Relaxed structures from a DFT study of acetic acid adsorbed on bare IrO2(110)

They can include metastable forms and reference structures, such as a clean host or a free molecule. Learned potentials proposed many of the starting structures, and made any amorphous part.

A slab (C2H4Ir36O74), relaxed in r2SCAN+rVV10 with the first 36 atoms held:
116
Lattice="11.395 0 0 -4.3741 10.5221 0 0 0 30" pbc="T T F"
O 0 0 5
O 8.767 1.754 5
O 6.139 3.507 5
O 3.51 5.261 5
O 0.882 7.015 5
O -1.746 8.768 5
O 2.398 0.747 6.21
Ir 4.383 0.877 6.21
Ir 10.081 0.877 6.21
O 6.369 1.006 6.21
O -0.23 2.501 6.21
Ir 1.755 2.631 6.21
Ir 7.453 2.631 6.21
O 3.741 2.76 6.21
O 8.537 4.255 6.21
Ir -0.873 4.384 6.21
Ir 4.824 4.384 6.21
O 1.113 4.513 6.21
O 5.908 6.008 6.21
Ir 2.196 6.138 6.21
Ir 7.894 6.138 6.21
O -1.516 6.267 6.21
O 3.28 7.762 6.21
Ir -0.432 7.891 6.21
Ir 5.266 7.891 6.21
O 7.251 8.021 6.21
O 0.652 9.516 6.21
Ir -3.06 9.645 6.21
Ir 2.638 9.645 6.21
O 4.623 9.774 6.21
O 0 0 7.419
O 8.767 1.754 7.419
O 6.139 3.507 7.419
O 3.51 5.261 7.419
O 0.882 7.015 7.419
O -1.746 8.768 7.419
O 4.302 0.738 8.126
O 1.653 2.485 8.128
O -0.969 4.235 8.129
O 7.792 5.996 8.126
O 5.139 7.71 8.126
O 2.513 9.453 8.126
O 6.751 1.572 9.3
Ir 3.036 1.702 9.335
O 4.116 3.327 9.296
Ir 0.405 3.455 9.349
O 1.489 5.077 9.304
Ir 9.173 5.21 9.338
O -1.137 6.831 9.297
Ir 6.542 6.967 9.343
O 7.63 8.59 9.293
Ir 3.917 8.718 9.347
O 5 10.344 9.296
Ir 1.295 10.468 9.345
O 1.955 0.074 9.409
Ir 8.731 1.702 9.374
O -0.68 1.829 9.404
Ir 6.104 3.454 9.367
O 8.086 3.587 9.417
Ir 3.476 5.209 9.367
O 5.461 5.339 9.429
Ir 0.847 6.963 9.368
O 2.833 7.091 9.435
Ir -1.78 8.715 9.369
O 0.205 8.845 9.427
Ir 6.985 10.471 9.359
O 4.434 0.954 10.558
O 1.763 2.583 10.551
O -0.917 4.376 10.559
O 7.947 6.216 10.558
O 5.326 7.982 10.564
O 2.691 9.726 10.569
O 8.678 1.632 11.344
O 6.054 3.4 11.322
O 3.448 5.164 11.316
O 0.812 6.922 11.319
O -1.814 8.654 11.325
O 6.952 10.384 11.311
O -0.308 2.365 12.371
O 1.053 4.424 12.431
Ir 10.039 0.729 12.529
Ir 4.285 0.775 12.467
Ir 1.653 2.544 12.495
Ir -0.912 4.245 12.506
O 5.85 5.895 12.532
Ir 2.129 6.042 12.535
Ir 7.843 6.008 12.468
O 3.212 7.661 12.544
Ir 5.197 7.772 12.472
O 0.569 9.415 12.532
Ir 2.555 9.539 12.48
O 2.31 0.644 12.551
O 6.271 0.902 12.616
Ir 7.338 2.541 12.552
O 3.647 2.663 12.61
O 8.47 4.132 12.575
Ir 4.74 4.279 12.556
O -1.567 6.138 12.617
Ir -0.505 7.775 12.559
O 7.191 7.895 12.594
Ir -3.124 9.526 12.556
O 4.549 9.654 12.631
O 6.058 3.424 13.725
O 3.441 5.181 13.71
O 0.833 6.919 13.715
O -1.806 8.672 13.723
O 6.959 10.414 13.71
O 8.678 1.607 13.828
H 9.096 2.24 14.428
O 1.324 2.724 14.502
O -0.648 3.927 14.518
C 0.364 3.346 15.055
C 0.429 3.432 16.547
H 1.011 4.324 16.794
H 0.941 2.564 16.954
H -0.565 3.545 16.97

A slab (C2H4Ir36O74), relaxed in r2SCAN+rVV10 with the first 36 atoms held:
116
Lattice="11.395 0 0 -4.3741 10.5221 0 0 0 30" pbc="T T F"
O 0 0 5
O 8.767 1.754 5
O 6.139 3.507 5
O 3.51 5.261 5
O 0.882 7.015 5
O -1.746 8.768 5
O 2.398 0.747 6.21
Ir 4.383 0.877 6.21
Ir 10.081 0.877 6.21
O 6.369 1.006 6.21
O -0.23 2.501 6.21
Ir 1.755 2.631 6.21
Ir 7.453 2.631 6.21
O 3.741 2.76 6.21
O 8.537 4.255 6.21
Ir -0.873 4.384 6.21
Ir 4.824 4.384 6.21
O 1.113 4.513 6.21
O 5.908 6.008 6.21
Ir 2.196 6.138 6.21
Ir 7.894 6.138 6.21
O -1.516 6.267 6.21
O 3.28 7.762 6.21
Ir -0.432 7.891 6.21
Ir 5.266 7.891 6.21
O 7.251 8.021 6.21
O 0.652 9.516 6.21
Ir -3.06 9.645 6.21
Ir 2.638 9.645 6.21
O 4.623 9.774 6.21
O 0 0 7.419
O 8.767 1.754 7.419
O 6.139 3.507 7.419
O 3.51 5.261 7.419
O 0.882 7.015 7.419
O -1.746 8.768 7.419
O 4.255 0.69 8.127
O 1.635 2.443 8.126
O -0.955 4.252 8.126
O 7.801 6.004 8.129
O 5.181 7.755 8.128
O 2.54 9.514 8.126
O 6.749 1.578 9.293
Ir 3.037 1.705 9.347
O 4.121 3.329 9.289
Ir 0.413 3.456 9.343
O 1.494 5.084 9.295
Ir 9.175 5.212 9.338
O -1.14 6.837 9.306
Ir 6.547 6.963 9.35
O 7.63 8.586 9.312
Ir 3.918 8.72 9.334
O 5.004 10.341 9.299
Ir 1.287 10.477 9.344
O 1.954 0.079 9.442
Ir 8.734 1.702 9.369
O -0.675 1.833 9.427
Ir 6.106 3.456 9.362
O 8.095 3.584 9.408
Ir 3.475 5.212 9.361
O 5.46 5.338 9.396
Ir 0.846 6.966 9.367
O 2.83 7.097 9.407
Ir -1.778 8.719 9.381
O 0.205 8.85 9.435
Ir 6.99 10.471 9.366
O 4.442 0.962 10.567
O 1.815 2.722 10.563
O -0.826 4.458 10.559
O 7.899 6.087 10.558
O 5.219 7.879 10.551
O 2.693 9.724 10.558
O 8.688 1.65 11.325
O 6.061 3.379 11.314
O 3.425 5.137 11.312
O 0.819 6.899 11.323
O -1.804 8.67 11.349
O 6.941 10.435 11.316
O 5.817 5.872 12.366
O 7.179 7.931 12.437
Ir 4.31 0.748 12.478
O -0.32 2.396 12.535
Ir 1.667 2.513 12.472
Ir -0.978 4.278 12.468
Ir 4.74 4.253 12.531
Ir 7.782 6.051 12.505
Ir 5.217 7.752 12.495
Ir 2.578 9.511 12.467
Ir -3.169 9.566 12.533
O 2.321 0.642 12.578
Ir 9.988 0.764 12.558
O 6.303 0.877 12.586
Ir 7.37 2.517 12.558
O 3.659 2.635 12.597
O 8.44 4.152 12.561
O 1.017 4.399 12.589
Ir 2.127 6.008 12.555
O -1.606 6.163 12.632
O 3.216 7.632 12.554
Ir -0.47 7.748 12.554
O 0.596 9.393 12.56
O 4.562 9.645 12.608
O 8.696 1.655 13.723
O 6.051 3.401 13.711
O 3.445 5.135 13.707
O 0.832 6.898 13.726
O 6.944 10.426 13.714
O -1.794 8.706 13.829
O 7.435 6.237 14.516
O 5.474 7.457 14.498
H -2.199 8.097 14.462
C 6.407 6.791 15.048
C 6.276 6.611 16.526
H 5.605 5.764 16.686
H 7.238 6.381 16.976
H 5.824 7.492 16.975

A slab (C2H4Ir36O74), relaxed in r2SCAN+rVV10 with the first 36 atoms held:
116
Lattice="11.395 0 0 -4.3741 10.5221 0 0 0 30" pbc="T T F"
O 0 0 5
O 8.767 1.754 5
O 6.139 3.507 5
O 3.51 5.261 5
O 0.882 7.015 5
O -1.746 8.768 5
O 2.398 0.747 6.21
Ir 4.383 0.877 6.21
Ir 10.081 0.877 6.21
O 6.369 1.006 6.21
O -0.23 2.501 6.21
Ir 1.755 2.631 6.21
Ir 7.453 2.631 6.21
O 3.741 2.76 6.21
O 8.537 4.255 6.21
Ir -0.873 4.384 6.21
Ir 4.824 4.384 6.21
O 1.113 4.513 6.21
O 5.908 6.008 6.21
Ir 2.196 6.138 6.21
Ir 7.894 6.138 6.21
O -1.516 6.267 6.21
O 3.28 7.762 6.21
Ir -0.432 7.891 6.21
Ir 5.266 7.891 6.21
O 7.251 8.021 6.21
O 0.652 9.516 6.21
Ir -3.06 9.645 6.21
Ir 2.638 9.645 6.21
O 4.623 9.774 6.21
O 0 0 7.419
O 8.767 1.754 7.419
O 6.139 3.507 7.419
O 3.51 5.261 7.419
O 0.882 7.015 7.419
O -1.746 8.768 7.419
O 4.252 0.672 8.124
O 1.635 2.441 8.123
O -0.987 4.218 8.13
O 7.768 5.946 8.125
O 5.151 7.728 8.125
O 2.499 9.444 8.124
O 6.743 1.565 9.282
Ir 3.035 1.691 9.34
O 4.115 3.319 9.283
Ir 0.407 3.444 9.339
O 1.484 5.071 9.29
Ir 9.163 5.202 9.347
O -1.148 6.822 9.297
Ir 6.538 6.956 9.337
O 7.625 8.576 9.288
Ir 3.907 8.712 9.341
O 4.995 10.336 9.285
Ir 1.284 10.462 9.344
O 1.946 0.068 9.44
Ir 8.727 1.693 9.366
O -0.679 1.82 9.427
Ir 6.097 3.447 9.364
O 8.082 3.574 9.415
Ir 3.468 5.2 9.371
O 5.451 5.332 9.423
Ir 0.84 6.952 9.372
O 2.826 7.085 9.44
Ir -1.787 8.707 9.37
O 0.199 8.836 9.447
Ir 6.98 10.46 9.37
O 4.447 0.968 10.562
O 1.82 2.714 10.551
O -0.849 4.383 10.564
O 7.859 6.128 10.557
O 5.317 7.977 10.556
O 2.696 9.733 10.563
O 8.675 1.609 11.318
O 6.036 3.366 11.316
O 3.424 5.132 11.327
O 0.804 6.888 11.325
O -1.832 8.649 11.321
O 6.931 10.386 11.325
O 8.429 4.113 12.39
O 2.31 0.614 12.529
Ir 4.292 0.737 12.471
O -0.313 2.356 12.511
Ir 1.661 2.49 12.453
Ir 7.356 2.491 12.537
Ir -0.978 4.255 12.48
O 5.813 5.874 12.52
Ir 7.812 5.998 12.485
O -1.606 6.149 12.487
O 3.192 7.627 12.541
Ir 5.177 7.749 12.461
Ir -0.52 7.765 12.542
O 0.567 9.383 12.548
Ir 2.548 9.504 12.472
Ir 9.992 0.739 12.554
O 6.282 0.867 12.614
O 3.647 2.624 12.602
Ir 4.733 4.247 12.555
O 1.024 4.374 12.607
Ir 2.106 5.997 12.56
O 7.161 7.886 12.599
Ir -3.153 9.508 12.556
O 4.536 9.636 12.609
O 8.709 1.685 13.72
O 6.068 3.387 13.716
O 3.435 5.142 13.727
O 0.768 6.862 13.729
O -1.825 8.64 13.719
O 6.947 10.412 13.724
H 9.806 3.701 14.273
O 7.846 5.79 14.537
H -0.731 5.38 14.604
C -1.423 4.598 14.955
C 8.635 5.188 15.276
H -0.988 4.135 15.838
O 8.312 5.042 16.546
H 7.429 5.426 16.677

A slab (C2H4Ir36O74), relaxed in r2SCAN+rVV10 with the first 36 atoms held:
116
Lattice="11.395 0 0 -4.3741 10.5221 0 0 0 30" pbc="T T F"
O 0 0 5
O 8.767 1.754 5
O 6.139 3.507 5
O 3.51 5.261 5
O 0.882 7.015 5
O -1.746 8.768 5
O 2.398 0.747 6.21
Ir 4.383 0.877 6.21
Ir 10.081 0.877 6.21
O 6.369 1.006 6.21
O -0.23 2.501 6.21
Ir 1.755 2.631 6.21
Ir 7.453 2.631 6.21
O 3.741 2.76 6.21
O 8.537 4.255 6.21
Ir -0.873 4.384 6.21
Ir 4.824 4.384 6.21
O 1.113 4.513 6.21
O 5.908 6.008 6.21
Ir 2.196 6.138 6.21
Ir 7.894 6.138 6.21
O -1.516 6.267 6.21
O 3.28 7.762 6.21
Ir -0.432 7.891 6.21
Ir 5.266 7.891 6.21
O 7.251 8.021 6.21
O 0.652 9.516 6.21
Ir -3.06 9.645 6.21
Ir 2.638 9.645 6.21
O 4.623 9.774 6.21
O 0 0 7.419
O 8.767 1.754 7.419
O 6.139 3.507 7.419
O 3.51 5.261 7.419
O 0.882 7.015 7.419
O -1.746 8.768 7.419
O 4.282 0.736 8.126
O 1.629 2.449 8.126
O -0.997 4.192 8.127
O 7.812 5.999 8.126
O 5.163 7.746 8.128
O 2.542 9.496 8.129
O 6.748 1.571 9.297
Ir 3.032 1.706 9.343
O 4.12 3.329 9.293
Ir 0.407 3.457 9.347
O 1.49 5.083 9.296
Ir 9.18 5.207 9.345
O -1.133 6.834 9.3
Ir 6.547 6.963 9.334
O 7.627 8.588 9.296
Ir 3.916 8.717 9.349
O 4.999 10.338 9.304
Ir 1.289 10.471 9.338
O 1.951 0.078 9.429
Ir 8.732 1.702 9.368
O -0.677 1.831 9.435
Ir 6.104 3.454 9.369
O 8.09 3.585 9.427
Ir 3.475 5.21 9.359
O 5.466 5.336 9.409
Ir 0.847 6.964 9.374
O 2.83 7.091 9.404
Ir -1.78 8.715 9.367
O 0.202 8.849 9.417
Ir 6.987 10.47 9.367
O 4.437 0.955 10.558
O 1.816 2.721 10.564
O -0.82 4.465 10.569
O 7.944 6.215 10.558
O 5.274 7.845 10.551
O 2.593 9.638 10.559
O 8.696 1.661 11.319
O 6.071 3.393 11.325
O 3.441 5.123 11.311
O 0.793 6.893 11.344
O -1.83 8.661 11.322
O 6.959 10.425 11.316
O 3.202 7.626 12.37
O 4.564 9.685 12.432
O 2.34 0.634 12.532
Ir 4.332 0.747 12.469
Ir 10.014 0.781 12.536
O -0.299 2.4 12.544
Ir 1.687 2.511 12.472
O 8.453 4.154 12.532
Ir -0.956 4.278 12.48
Ir 2.154 5.99 12.529
Ir 7.796 6.036 12.467
Ir 5.164 7.805 12.495
Ir 2.599 9.505 12.506
O 6.318 0.877 12.617
Ir 7.38 2.514 12.559
O 3.681 2.634 12.594
Ir 4.761 4.265 12.556
O 1.039 4.393 12.631
O 5.82 5.906 12.55
O -1.614 6.163 12.616
Ir -0.546 7.802 12.552
O 7.157 7.924 12.609
O 0.585 9.393 12.575
Ir -3.144 9.54 12.556
O 8.718 1.658 13.715
O 6.078 3.412 13.723
O 3.449 5.153 13.71
O -1.827 8.686 13.725
O 6.952 10.442 13.71
O 0.793 6.867 13.828
H 1.21 7.5 14.43
O 4.831 7.98 14.5
O 2.86 9.185 14.518
C 3.867 8.595 15.055
C 3.922 8.649 16.548
H 4.65 9.418 16.82
H 4.275 7.699 16.942
H 2.955 8.918 16.963

A slab (C2H4Ir36O74), relaxed in r2SCAN+rVV10 with the first 36 atoms held:
116
Lattice="11.395 0 0 -4.3741 10.5221 0 0 0 30" pbc="T T F"
O 0 0 5
O 8.767 1.754 5
O 6.139 3.507 5
O 3.51 5.261 5
O 0.882 7.015 5
O -1.746 8.768 5
O 2.398 0.747 6.21
Ir 4.383 0.877 6.21
Ir 10.081 0.877 6.21
O 6.369 1.006 6.21
O -0.23 2.501 6.21
Ir 1.755 2.631 6.21
Ir 7.453 2.631 6.21
O 3.741 2.76 6.21
O 8.537 4.255 6.21
Ir -0.873 4.384 6.21
Ir 4.824 4.384 6.21
O 1.113 4.513 6.21
O 5.908 6.008 6.21
Ir 2.196 6.138 6.21
Ir 7.894 6.138 6.21
O -1.516 6.267 6.21
O 3.28 7.762 6.21
Ir -0.432 7.891 6.21
Ir 5.266 7.891 6.21
O 7.251 8.021 6.21
O 0.652 9.516 6.21
Ir -3.06 9.645 6.21
Ir 2.638 9.645 6.21
O 4.623 9.774 6.21
O 0 0 7.419
O 8.767 1.754 7.419
O 6.139 3.507 7.419
O 3.51 5.261 7.419
O 0.882 7.015 7.419
O -1.746 8.768 7.419
O 4.244 0.668 8.124
O 1.614 2.417 8.122
O -0.992 4.212 8.127
O 7.75 5.922 8.123
O 5.15 7.71 8.127
O 2.495 9.434 8.122
O 6.738 1.559 9.276
Ir 3.026 1.687 9.34
O 4.11 3.312 9.276
Ir 0.398 3.441 9.339
O 1.483 5.067 9.279
Ir 9.159 5.199 9.343
O -1.152 6.822 9.281
Ir 6.542 6.943 9.343
O 7.622 8.568 9.282
Ir 3.906 8.703 9.338
O 4.991 10.328 9.279
Ir 1.279 10.457 9.34
O 1.94 0.062 9.448
Ir 8.722 1.686 9.369
O -0.688 1.817 9.444
Ir 6.094 3.439 9.366
O 8.082 3.568 9.434
Ir 3.465 5.193 9.367
O 5.449 5.323 9.432
Ir 0.837 6.947 9.37
O 2.823 7.077 9.442
Ir -1.791 8.701 9.369
O 0.195 8.831 9.448
Ir 6.975 10.453 9.37
O 4.443 0.966 10.558
O 1.807 2.708 10.555
O -0.813 4.475 10.555
O 7.882 6.112 10.571
O 5.317 7.975 10.553
O 2.692 9.724 10.556
O 8.665 1.599 11.323
O 6.035 3.351 11.319
O 3.404 5.105 11.32
O 0.784 6.866 11.32
O -1.848 8.618 11.319
O 6.916 10.368 11.323
Ir -0.983 4.201 12.449
Ir 5.147 7.723 12.448
O 2.293 0.581 12.529
Ir 4.274 0.712 12.462
O -0.336 2.329 12.519
Ir 1.644 2.457 12.457
O 8.432 4.085 12.501
Ir 4.712 4.218 12.548
O 5.778 5.849 12.47
Ir 7.77 5.979 12.512
O 3.167 7.599 12.526
Ir -0.531 7.744 12.542
O 0.549 9.364 12.527
Ir 2.527 9.479 12.46
Ir 9.968 0.706 12.555
O 6.263 0.843 12.596
Ir 7.342 2.466 12.55
O 3.629 2.595 12.6
O 1 4.34 12.598
Ir 2.082 5.966 12.552
O -1.62 6.104 12.616
O 7.129 7.863 12.576
Ir -3.174 9.477 12.551
O 4.511 9.605 12.608
O 8.671 1.618 13.722
O 6.029 3.343 13.714
O 3.413 5.113 13.715
O 0.772 6.859 13.718
O -1.852 8.604 13.719
O 6.928 10.378 13.719
H -1.55 6.047 14.415
O 7.503 5.818 14.537
O -1.775 5.623 15.281
C 8.327 5.504 15.413
H 7.805 3.83 16.527
C 7.858 4.912 16.686
H 6.854 5.262 16.907
H 8.552 5.117 17.496

A slab (C2H4Ir36O74), relaxed in r2SCAN+rVV10 with the first 36 atoms held:
116
Lattice="11.395 0 0 -4.3741 10.5221 0 0 0 30" pbc="T T F"
O 0 0 5
O 8.767 1.754 5
O 6.139 3.507 5
O 3.51 5.261 5
O 0.882 7.015 5
O -1.746 8.768 5
O 2.398 0.747 6.21
Ir 4.383 0.877 6.21
Ir 10.081 0.877 6.21
O 6.369 1.006 6.21
O -0.23 2.501 6.21
Ir 1.755 2.631 6.21
Ir 7.453 2.631 6.21
O 3.741 2.76 6.21
O 8.537 4.255 6.21
Ir -0.873 4.384 6.21
Ir 4.824 4.384 6.21
O 1.113 4.513 6.21
O 5.908 6.008 6.21
Ir 2.196 6.138 6.21
Ir 7.894 6.138 6.21
O -1.516 6.267 6.21
O 3.28 7.762 6.21
Ir -0.432 7.891 6.21
Ir 5.266 7.891 6.21
O 7.251 8.021 6.21
O 0.652 9.516 6.21
Ir -3.06 9.645 6.21
Ir 2.638 9.645 6.21
O 4.623 9.774 6.21
O 0 0 7.419
O 8.767 1.754 7.419
O 6.139 3.507 7.419
O 3.51 5.261 7.419
O 0.882 7.015 7.419
O -1.746 8.768 7.419
O 4.243 0.668 8.124
O 1.614 2.417 8.123
O -0.992 4.212 8.128
O 7.75 5.922 8.123
O 5.151 7.71 8.127
O 2.495 9.434 8.122
O 6.738 1.559 9.275
Ir 3.025 1.688 9.339
O 4.109 3.312 9.275
Ir 0.398 3.442 9.34
O 1.483 5.067 9.279
Ir 9.159 5.199 9.344
O -1.153 6.822 9.281
Ir 6.543 6.943 9.344
O 7.622 8.568 9.283
Ir 3.906 8.703 9.337
O 4.99 10.328 9.279
Ir 1.279 10.457 9.34
O 1.94 0.062 9.448
Ir 8.722 1.686 9.369
O -0.688 1.817 9.444
Ir 6.094 3.439 9.367
O 8.082 3.568 9.434
Ir 3.465 5.193 9.367
O 5.449 5.323 9.432
Ir 0.836 6.947 9.369
O 2.823 7.077 9.442
Ir -1.792 8.701 9.369
O 0.194 8.832 9.448
Ir 6.974 10.453 9.37
O 4.443 0.967 10.558
O 1.807 2.708 10.555
O -0.812 4.478 10.556
O 7.882 6.109 10.573
O 5.316 7.974 10.552
O 2.691 9.724 10.555
O 8.664 1.6 11.323
O 6.035 3.352 11.319
O 3.403 5.105 11.32
O 0.783 6.866 11.32
O -1.848 8.618 11.319
O 6.915 10.369 11.322
Ir 5.146 7.723 12.448
O 2.292 0.581 12.528
Ir 4.274 0.713 12.461
O -0.337 2.329 12.519
Ir 1.644 2.457 12.457
O 8.431 4.085 12.509
Ir -0.984 4.2 12.451
Ir 4.712 4.218 12.548
O 5.777 5.849 12.47
Ir 7.768 5.979 12.516
O 3.166 7.599 12.525
Ir -0.531 7.745 12.542
O 0.549 9.365 12.526
Ir 2.526 9.48 12.459
Ir 9.967 0.706 12.554
O 6.262 0.844 12.595
Ir 7.341 2.467 12.551
O 3.629 2.596 12.6
O 0.998 4.34 12.599
Ir 2.081 5.966 12.552
O -1.62 6.104 12.626
O 7.128 7.864 12.572
Ir -3.175 9.478 12.55
O 4.51 9.605 12.607
O 8.67 1.615 13.721
O 6.028 3.345 13.714
O 3.412 5.113 13.715
O 0.773 6.862 13.718
O -1.852 8.606 13.719
O 6.927 10.377 13.718
H -1.559 6.085 14.401
O 7.492 5.862 14.541
O -1.787 5.765 15.311
C 8.317 5.664 15.451
H 7.85 4.151 16.807
C 7.843 5.245 16.791
H 6.82 5.577 16.942
H 8.508 5.608 17.569

A slab (C2H4Ir36O74), relaxed in r2SCAN+rVV10 with the first 36 atoms held:
116
Lattice="11.395 0 0 -4.3741 10.5221 0 0 0 30" pbc="T T F"
O 0 0 5
O 8.767 1.754 5
O 6.139 3.507 5
O 3.51 5.261 5
O 0.882 7.015 5
O -1.746 8.768 5
O 2.398 0.747 6.21
Ir 4.383 0.877 6.21
Ir 10.081 0.877 6.21
O 6.369 1.006 6.21
O -0.23 2.501 6.21
Ir 1.755 2.631 6.21
Ir 7.453 2.631 6.21
O 3.741 2.76 6.21
O 8.537 4.255 6.21
Ir -0.873 4.384 6.21
Ir 4.824 4.384 6.21
O 1.113 4.513 6.21
O 5.908 6.008 6.21
Ir 2.196 6.138 6.21
Ir 7.894 6.138 6.21
O -1.516 6.267 6.21
O 3.28 7.762 6.21
Ir -0.432 7.891 6.21
Ir 5.266 7.891 6.21
O 7.251 8.021 6.21
O 0.652 9.516 6.21
Ir -3.06 9.645 6.21
Ir 2.638 9.645 6.21
O 4.623 9.774 6.21
O 0 0 7.419
O 8.767 1.754 7.419
O 6.139 3.507 7.419
O 3.51 5.261 7.419
O 0.882 7.015 7.419
O -1.746 8.768 7.419
O 4.292 0.734 8.129
O 1.657 2.494 8.127
O -0.997 4.207 8.127
O 7.772 5.95 8.127
O 5.188 7.758 8.126
O 2.539 9.506 8.128
O 6.747 1.572 9.306
Ir 3.036 1.706 9.338
O 4.122 3.326 9.299
Ir 0.405 3.462 9.343
O 1.493 5.085 9.295
Ir 9.175 5.213 9.347
O -1.137 6.838 9.298
Ir 6.553 6.963 9.345
O 7.635 8.589 9.302
Ir 3.92 8.719 9.335
O 5 10.344 9.299
Ir 1.289 10.473 9.35
O 1.949 0.083 9.415
Ir 8.735 1.704 9.367
O -0.675 1.834 9.428
Ir 6.105 3.458 9.368
O 8.091 3.587 9.433
Ir 3.478 5.21 9.369
O 5.463 5.341 9.425
Ir 0.848 6.966 9.36
O 2.839 7.092 9.407
Ir -1.78 8.72 9.375
O 0.204 8.847 9.402
Ir 6.988 10.47 9.367
O 4.34 0.87 10.559
O 1.81 2.71 10.558
O -0.812 4.475 10.564
O 7.948 6.219 10.568
O 5.316 7.969 10.558
O 2.645 9.598 10.551
O 8.709 1.662 11.317
O 6.072 3.421 11.319
O 3.447 5.154 11.325
O 0.817 6.883 11.311
O -1.83 8.653 11.344
O 6.941 10.421 11.323
O 6.314 0.923 12.428
O 0.579 9.387 12.376
Ir 4.349 0.744 12.506
O -0.284 2.394 12.535
Ir 1.709 2.507 12.47
Ir 7.39 2.541 12.536
O 8.473 4.161 12.546
Ir -0.937 4.271 12.473
O 5.829 5.915 12.534
Ir 7.816 6.039 12.481
Ir -0.469 7.75 12.53
Ir 5.172 7.796 12.468
Ir 2.54 9.566 12.496
O 2.336 0.631 12.579
Ir 10.001 0.778 12.557
O 3.694 2.637 12.615
Ir 4.756 4.274 12.559
O 1.057 4.394 12.593
Ir 2.137 6.025 12.557
O -1.585 6.153 12.629
O 3.197 7.666 12.555
O 7.158 7.923 12.615
Ir -3.17 9.562 12.553
O 4.534 9.685 12.608
O 8.701 1.679 13.711
O 6.093 3.416 13.715
O 3.453 5.169 13.724
O 0.824 6.912 13.711
O 6.944 10.444 13.726
O -1.832 8.626 13.828
H -1.416 9.255 14.436
O 4.622 0.441 14.519
O 2.218 9.758 14.502
C 1.266 10.393 15.055
C 1.352 10.511 16.544
H 6.321 0.88 16.759
H 4.74 0.124 16.98
H 1.861 9.647 16.964

A slab (C2H4Ir36O74), relaxed in rev-vdW-DF2 with the first 36 atoms held:
116
Lattice="11.4679 0 0 -4.4021 10.5894 0 0 0 30.192" pbc="T T F"
O 0 0 5.032
O 8.823 1.765 5.032
O 6.178 3.529 5.032
O 3.533 5.295 5.032
O 0.888 7.06 5.032
O -1.757 8.824 5.032
O 2.413 0.752 6.25
Ir 4.411 0.883 6.25
Ir 10.146 0.883 6.25
O 6.41 1.012 6.25
O -0.232 2.517 6.25
Ir 1.766 2.648 6.25
Ir 7.501 2.648 6.25
O 3.765 2.778 6.25
O 8.592 4.282 6.25
Ir -0.879 4.412 6.25
Ir 4.855 4.412 6.25
O 1.12 4.542 6.25
O 5.946 6.046 6.25
Ir 2.21 6.177 6.25
Ir 7.944 6.177 6.25
O -1.526 6.307 6.25
O 3.301 7.812 6.25
Ir -0.435 7.941 6.25
Ir 5.3 7.941 6.25
O 7.297 8.072 6.25
O 0.656 9.577 6.25
Ir -3.08 9.707 6.25
Ir 2.655 9.707 6.25
O 4.653 9.837 6.25
O 0 0 7.467
O 8.823 1.765 7.467
O 6.178 3.529 7.467
O 3.533 5.295 7.467
O 0.888 7.06 7.467
O -1.757 8.824 7.467
O 4.248 0.638 8.189
O 1.602 2.402 8.188
O -1.039 4.186 8.195
O 7.778 5.928 8.193
O 5.151 7.703 8.195
O 2.49 9.461 8.188
O 6.769 1.551 9.321
O 4.124 3.316 9.321
O 1.479 5.082 9.324
O -1.172 6.846 9.329
O 7.658 8.605 9.331
O 5.011 10.376 9.324
Ir 3.032 1.68 9.406
Ir 8.765 1.678 9.431
Ir 0.387 3.445 9.407
Ir 6.12 3.443 9.429
Ir 3.474 5.208 9.429
Ir 9.208 5.213 9.414
Ir 0.829 6.973 9.433
Ir 6.571 6.97 9.415
Ir -1.815 8.738 9.431
Ir 3.918 8.739 9.405
Ir 1.275 10.505 9.406
Ir 7.007 10.502 9.433
O 1.939 0.044 9.53
O -0.705 1.809 9.528
O 8.12 3.571 9.518
O 5.471 5.337 9.516
O 2.828 7.103 9.526
O 0.183 8.869 9.53
O 4.461 0.958 10.629
O 1.812 2.714 10.627
O -0.824 4.493 10.629
O 5.342 8.017 10.624
O 2.7 9.775 10.626
O 7.931 6.142 10.658
O 8.7 1.578 11.399
O 6.051 3.34 11.395
O 3.401 5.106 11.396
O 0.766 6.88 11.398
O -1.879 8.643 11.396
O 6.94 10.405 11.399
Ir -1.013 4.189 12.546
Ir 5.152 7.739 12.541
O 2.287 0.555 12.639
Ir 4.277 0.682 12.558
Ir 10.007 0.675 12.641
O -0.358 2.312 12.63
Ir 1.631 2.437 12.554
Ir 7.364 2.446 12.636
O 8.466 4.078 12.607
Ir 4.716 4.209 12.631
O 5.789 5.857 12.561
Ir 2.07 5.969 12.638
Ir 7.792 5.983 12.611
O 3.164 7.618 12.636
Ir -0.557 7.762 12.63
O 0.532 9.396 12.636
Ir -3.218 9.505 12.636
Ir 2.517 9.506 12.556
O 6.276 0.81 12.699
O 3.626 2.573 12.704
O 0.978 4.327 12.705
O 7.146 7.878 12.671
O 4.512 9.628 12.712
O -1.654 6.102 12.751
O 8.702 1.59 13.812
O 6.043 3.333 13.804
O 3.411 5.11 13.806
O 0.757 6.873 13.812
O -1.888 8.63 13.812
O 6.946 10.406 13.811
H -1.615 6.094 14.512
O 7.491 5.872 14.641
O -1.859 5.855 15.456
C 8.311 5.748 15.582
C 7.814 5.422 16.946
H 6.759 5.698 17.036
H 7.901 4.332 17.082
H 8.427 5.914 17.709
